DFT results

Cr3BeP2 (space group No. 26) by r2SCAN → net moment 0.0 μB/atom
MnO2 (space group Pbcn) by r²SCAN+U → shear modulus 145 GPa, Young's modulus 359 GPa
La2MgGeO6 (space group No. 2), (01-1)-oriented surface by r2SCAN → surface energy 1.3 J/m2
Zn2Ge5(NH2)4S10 (space group No. 82), (100)-oriented surface by r2SCAN (remark: perhaps lowered by a distortion) → surface energy 0.2 J/m2